Crystal	Symmetry	System	measured	Theory	Remark	Result
YScAu2Ge2	P3m1	-	-	rev-vdW-DF2	doubtful: the average over energy may be far from the value at the Fermi level itself, and can even change the other way	average DOS within approximately ±0.2 eV of the Fermi level 0.293 states/eV per atom
ordered Mg₀.₂₅Cd₀.₇₅S₀.₅Se₀.₅	R3m	-	-	DFT-PBEsol	-	elastic stiffness c13 39.08 GPa; elastic stiffness c33 87.79 GPa; elastic stiffness c44 13.91 GPa; νH 0.366; longitudinal wave speed cL in a polycrystal 4.056 km s⁻¹; transverse elastic wave velocity in the polycrystal 1.866 km s⁻¹
FePt6Ni	P4/mmm	+1.5% biaxial strain in the (001) plane	-	MACE-MPA-0 (machine-learned potential)	-	volume per atom 15.0 Å³ per atom
BaFeNiP2	F222	-	-	MACE-MPA-0 (machine-learned potential)	-	volume per atom 18.3 Å³ per atom
ScGe₂BiTe₅	P3m1	(0001) in-plane biaxial strain of -3%, no out-of-plane cell relaxation	-	GLLB-SC	-	theoretical bandgap energy 0.78 eV
ordered Ga₀.₄Al₀.₆As₀.₂Sb₀.₈	Cm	uniaxial [010] strain of +2%, laterally clamped	-	sX-LDA	-	theoretical bandgap energy 0.72 eV
ordered Mg₀.₂Zn₀.₈S₀.₂Se₀.₈	I-4m2	-	-	DFT-PBEsol	-	CBM effective mass 0.12 m0
Ba₃GeAlSn₂	Imm2	-	-	HISS	-	average DOS within approximately ±0.2 eV of the Fermi level 0.446 states/eV per atom
LiSbSe₂	R-3m	-	-	DFT-PBEsol	-	CBM effective mass 0.17 m0
SrLuCuS₂Se	Cmcm	-	-	WC	-	hole effective mass (harmonic mean over directions) 0.527 m0
La₂Pd₂In	P4/mbm	-	-	DFT (r2SCAN)	doubtful	average DOS within approximately ±0.2 eV of the Fermi level 0.529 states/eV per atom
Cu₅Ni₄	I4/mmm	in the Mo₅Ni₄ lattice	-	DFT-PBEsol	-	net magnetic moment μ 0.11 μ_B/atom
Nb₄Pd₃	P6/mmm	-	-	DFT-PBEsol	-	E_form -0.22 eV/atom
Mn₂PtNiN	P4/mmm	at 10 GPa	-	WC	-	average DOS within approximately ±0.2 eV of the Fermi level 0.811 states/eV per atom; spin polarization around the Fermi energy 8.87 %; largest local magnetic moment (spin contribution) 3.117 μ_B
Ta₂NbGa₂	P4/mbm	-	-	optB88-vdW	-	average DOS within approximately ±0.2 eV of the Fermi level 0.354 states/eV per atom
Nb₁₁Mo	Cmmm	-	-	PET-OMat-S (machine-learned potential)	-	B0 176 GPa
ordered Cd₀.₅Mg₀.₅Se	P3m1	[11-20], [1-100] shear strain component = +1.2%	-	PET-OMat-S+D3(BJ) (machine-learned potential)	-	strain energy 0.157 meV per atom; shear stress σs 0.160 GPa
Fe₅Ga	P-3m1	-	-	SCAN	-	theoretical bandgap energy 0.00 eV
Nb₄N₃	R-3m	-	-	DFT (r2SCAN)	-	average DOS within approximately ±0.2 eV of the Fermi level 0.432 states/eV per atom
Hf₄N₅	C2/m	-	-	MACE-MPA-0 (machine-learned potential)	-	lowest zone-center optical phonon frequency (negative if imaginary) 73.62 cm-1
HfVPt₂Se₈	P2/m	opposite spins on successive (001) layers	-	HSE06+D3(BJ)	-	theoretical bandgap energy 0.00 eV
ZrS	P-62m	-	-	DFT (r2SCAN)	-	crystal density 5.161 g/cm³; ⟨dNN⟩ 2.515 Å; cell parameter a 6.336 Å; c-axis lattice parameter 3.422 Å; mean S-site bond distance (CN = 5) 2.574 Å
TiPd₃	Pmmn	+1.5% equibiaxial strain in (001)	-	DFT (r2SCAN)	doubtful: the average over energy may be far from the value at the Fermi level itself, and can even change the other way	average DOS within approximately ±0.2 eV of the Fermi level 0.503 states/eV per atom
Nb₂Co₈NiAl	P3m1	-	-	TM	-	net magnetic moment μ 0.56 μ_B/atom
Ca₂Cu₆P₅	I4/mmm	-	-	optB88-vdW	-	average DOS within approximately ±0.4 eV of the Fermi level 0.205 states/eV per atom
ordered Hf₀.₅Zr₀.₅Se₁.₇₅Te₀.₂₅	Cm	+1% uniaxial deformation along [001]	-	HSE12s	-	theoretical bandgap energy 0.36 eV
α2-Ti₃Al	-	+2.4% equibiaxial strain in (10-10)	-	hybrid DFT (HSE06)	-	strain energy 12.30 meV per atom; average of the two in-plane principal stresses (tension taken as positive) 5.309 GPa
Bi₂GeO₅	Cmc2₁	uniaxial [010] strain of -3.6%, laterally clamped	Bi2GeO5 (orthorhombic, Cmc21): optical gap = 3.35 eV (powder, nanostructure, from absorption edge near 370 nm, nanosheet microflowers, UV-vis diffuse reflectance)	hybrid DFT (HSE06)	-	theoretical lowest direct band-gap energy E_dir 3.975 eV
LiNbO3-type MgTiO₃	-	+0.75% uniaxial deformation along [1-100]	unstrained MgTiO3 (geikielite, R-3): band gap = 3.7 eV	DD-RSH-CAM	-	theoretical lowest direct band-gap energy E_dir 6.846 eV
CdSr2MoO5	Immm	-	-	vdW-DF2	-	E_form -2.51 eV/atom
MnIn₂Al₆	P-62c	-	-	BEEF-vdW	-	volume per atom 18.4 Å³ per atom
In₄AsP₃S₈Se₈	C2	-	-	DFT-PBEsol	-	theoretical lowest direct band-gap energy E_dir 1.344 eV